DFT results

1. N segregated at the Σ9 (114)[1$\bar{1}$0] symmetric tilt grain boundary in fcc Cu, area per solute atom of 1.08 nm²: r2SCAN (remark: not checked against measurements; the fracture surfaces are metastable) solute segregation energy at the fracture surface, lowest-energy site of both surfaces, relative to an interstitial site in bulk Cu (negative means attraction to the surface) -1.60 eV